When cubic perovskite O$_3$SiSr is calculated with r²SCAN, averaged at 300 K, over all directions, the average hole effective mass is 1.58 m_0.